DFT results

Within HSE06 on r²SCAN geometries, an O atom (bonded to 2 Ga and 1 Zn; 3.06 Å from the defect) at an O vacancy holding one H (charge -1; as H on metal; the missing O was bonded to 1 In, 2 Ga and 1 Zn; nearest metals Zn at 1.5 Å, Ga at 1.8 Å, Ga at 2.1 Å, Zn at 2.6 Å and In at 3.6 Å) in non-crystalline In–Ga–Zn oxide with [In]:[Ga]:[Zn] = 2:3:1 (remark: such values missed their lab check; a learned potential made the glass; metals trap two of the electrons, and in HSE06 such forms are almost never as stable as charge +1) is found to have a NQCC C_Q for ¹⁷O of 5.33 MHz.
An O atom (bonded to 3 In; 3.14 Å from the defect) at an O vacancy (charge 0; the missing O was bonded to 2 In and 2 Ga; nearest metals Ga at 1.8 Å, In at 1.9 Å, Ga at 2.2 Å, In at 2.7 Å and Ga at 3.3 Å) in a-In-Ga-O (cation ratio In:Ga = 3:1) was studied in LAK on r²SCAN geometries (remark: such values missed their lab check; a learned potential made the glass; it may ionize in a larger cell), where its NQCC C_Q for ¹⁷O equals -3.33 MHz.
An O atom (bonded to 1 In, 1 Ga and 2 Zn; 3.74 Å from the defect) at interstitial H (charge -1; as a hydroxyl; nearest metals Ga at 2.4 Å, Zn at 2.5 Å, Ga at 2.7 Å, In at 2.9 Å and Zn at 3.0 Å) in InGaZnO<sub>4</sub> in a low-density amorphous state at 5.53 g/cm³ was studied in HSE06 on r²SCAN geometries (remark: such values missed their lab check; a learned potential made the glass; metals trap two of the electrons, and in HSE06 such forms are almost never as stable as charge +1; includes a lasting rearrangement of the glass), where its NQCC C_Q for ¹⁷O equals -1.85 MHz.
An O atom (bonded to 2 In and 1 Ga; 2.92 Å from the defect) at an O vacancy holding one H (charge -1; as H on metal; the missing O was bonded to 3 In and 1 Ga; nearest metals In at 1.7 Å, Ga at 2.2 Å, In at 2.2 Å, Ga at 2.5 Å and Ga at 3.5 Å) in a-In-Ga-O (cation ratio In:Ga = 2:1) was studied in r2SCAN (remark: such values missed their lab check; a learned potential made the glass; metals trap two of the electrons, and in HSE06 such forms are almost never as stable as charge +1), where its NQCC C_Q for ¹⁷O equals 3.51 MHz and its EFG asymmetry parameter η equals 0.79.
Within LAK on r²SCAN geometries, an O atom (neighbours Zn at 2.01 Å (which has 3 O), In at 2.07 Å (5 O), In at 2.08 Å (5 O); 3.13 Å from the defect) at an O vacancy holding one H (charge -1; as H on metal; the missing O was bonded to 1 Ga and 3 Zn; nearest metals Ga at 1.7 Å, Zn at 2.0 Å, Zn at 2.7 Å, Zn at 3.1 Å and Zn at 3.2 Å) in non-crystalline In–Ga–Zn oxide with [In]:[Ga]:[Zn] = 1:3:6 (remark: such values missed their lab check; a learned potential made the glass; it may ionize in a larger cell; metals trap two of the electrons, and in HSE06 such forms are almost never as stable as charge +1) is found to have a NQCC C_Q for ¹⁷O of 4.86 MHz and an EFG asymmetry parameter η of 0.57.
An O atom (bonded to 3 In; to 4 In without the defect; 3.96 Å from the defect) at an O vacancy (charge +2; the missing O was bonded to 2 In and 1 Ga; nearest metals In at 2.1 Å, Ga at 2.5 Å, In at 2.6 Å, In at 3.2 Å and In at 3.3 Å) in a-In-Ga-O (cation ratio In:Ga = 1:1) was studied in HSE06 on r²SCAN geometries (remark: such values missed their lab check; a learned potential made the glass; includes a lasting rearrangement of the glass; the sign means little, as η is near 1), where its NQCC C_Q for ¹⁷O equals 3.07 MHz.
An O atom (bonded to 2 Ga and 1 Zn at 1.85 to 2.02 Å) in non-crystalline In–Ga–Zn oxide with [In]:[Ga]:[Zn] = 2:2:1 (no defects, quench #4) was studied in r2SCAN (remark: such values missed their lab check; a learned potential made the glass), where its NQCC C_Q for ¹⁷O equals 4.07 MHz and its EFG asymmetry parameter η equals 0.68.
Within LAK on r²SCAN geometries, an O atom (bonded to 1 In, 1 Ga and 1 Zn; 3.00 Å from the defect) at an O vacancy (charge 0; the missing O was bonded to 1 Ga and 3 Zn; nearest metals Zn at 1.5 Å, Zn at 1.6 Å, Zn at 1.6 Å, Ga at 2.7 Å and In at 3.5 Å) in non-crystalline In–Ga–Zn oxide with [In]:[Ga]:[Zn] = 1:2:1 (remark: such values missed their lab check; a learned potential made the glass) is found to have a NQCC C_Q for ¹⁷O of 4.85 MHz.
Within r2SCAN, an O atom (bonded to 2 In, 1 Ga and 1 Zn; to 3 In and 1 Ga without the defect; 2.55 Å from the defect) at interstitial H (charge -1; as H on metal; nearest metals Zn at 1.6 Å, Zn at 1.7 Å, In at 2.6 Å, Ga at 2.9 Å and Zn at 3.2 Å) in non-crystalline In–Ga–Zn oxide with [In]:[Ga]:[Zn] = 2:1:1 (remark: such values missed their lab check; a learned potential made the glass; usually not the lowest form at this charge; includes a lasting rearrangement of the glass; the sign means little, as η is near 1) is found to have a NQCC C_Q for ¹⁷O of 1.64 MHz and an EFG asymmetry parameter η of 0.96.
An O atom (of a hydroxyl; neighbours In at 2.20 Å (which has 6 O), In at 2.24 Å (6 O); H at 0.970 Å; 0.97 Å from the defect) at interstitial H (charge -1; as a hydroxyl; nearest metals In at 2.6 Å, In at 2.6 Å, In at 3.2 Å, Ga at 3.3 Å and Zn at 3.7 Å) in amorphous In-Ga-Zn oxide (In:Ga:Zn = 3:1:1) was studied in HSE06 on r²SCAN geometries (remark: such values missed their lab check; a learned potential made the glass; metals trap two of the electrons, and in HSE06 such forms are almost never as stable as charge +1; the sign means little, as η is near 1), where its NQCC C_Q for ¹⁷O equals -6.46 MHz and its EFG asymmetry parameter η equals 0.93.
Within HSE06 on r²SCAN geometries, an O atom (bonded to 1 Ga and 2 Zn; 3.61 Å from the defect) at an O vacancy (charge +2; the missing O was bonded to 2 Ga and 2 Zn; nearest metals Zn at 1.6 Å, Zn at 2.1 Å, Ga at 2.4 Å, Ga at 2.9 Å and Zn at 3.1 Å) in amorphous Ga-Zn oxide (Ga:Zn = 1:2) (remark: such values missed their lab check; a learned potential made the glass; includes a lasting rearrangement of the glass) is found to have a NQCC C_Q for ¹⁷O of 5.06 MHz.
Within LAK on r²SCAN geometries, an O atom (bonded to 2 Ga and 1 Zn; 2.55 Å from the defect) at an O vacancy holding one H (charge +1; as H on metal; the missing O was bonded to 2 In, 1 Ga and 1 Zn; nearest metals In at 2.1 Å, In at 2.2 Å, Ga at 2.2 Å, Zn at 2.6 Å and Zn at 3.6 Å) in non-crystalline In–Ga–Zn oxide with [In]:[Ga]:[Zn] = 1:3:2 (remark: such values missed their lab check; a learned potential made the glass) is found to have a NQCC C_Q for ¹⁷O of -4.35 MHz.
Within LAK on r²SCAN geometries, an O atom (bonded to 1 In, 1 Ga and 1 Zn; 3.88 Å from the defect) at interstitial H (charge -1; as H on metal; nearest metals Zn at 1.7 Å, In at 1.9 Å, Zn at 3.2 Å, Ga at 3.3 Å and Ga at 3.3 Å) in non-crystalline In–Ga–Zn oxide with [In]:[Ga]:[Zn] = 1:1:2 (remark: such values missed their lab check; a learned potential made the glass; usually not the lowest form at this charge) is found to have a NQCC C_Q for ¹⁷O of 4.99 MHz.
An O atom (bonded to 2 In, 1 Ga and 1 Zn; 2.88 Å from the defect) at interstitial H (charge -1; as H on metal; nearest metals Zn at 1.7 Å, In at 1.9 Å, Zn at 2.5 Å, In at 2.9 Å and Zn at 3.2 Å) in non-crystalline In–Ga–Zn oxide with [In]:[Ga]:[Zn] = 1:1:4 was studied in r2SCAN (remark: such values missed their lab check; a learned potential made the glass; usually not the lowest form at this charge), where its NQCC C_Q for ¹⁷O equals -2.59 MHz and its EFG asymmetry parameter η equals 0.34.
Within HSE06 on r²SCAN geometries, an O atom (bonded to 4 In; 3.04 Å from the defect) at an O vacancy (charge 0; the missing O was bonded to 3 In and 1 Zn; nearest metals Zn at 1.6 Å, In at 1.9 Å, In at 2.5 Å, In at 2.9 Å and In at 3.1 Å) in amorphous In-Ga-Zn oxide (In:Ga:Zn = 3:1:2) (remark: such values missed their lab check; a learned potential made the glass; it may ionize in a larger cell) is found to have a NQCC C_Q for ¹⁷O of -3.57 MHz.
An O atom (bonded to 4 In at 2.11 to 2.22 Å) in glassy In<sub>2</sub>O<sub>3</sub> (no defects, quench #1) was studied in HSE06 on r²SCAN geometries (remark: such values missed their lab check; a learned potential made the glass), where its NQCC C_Q for ¹⁷O equals 2.06 MHz.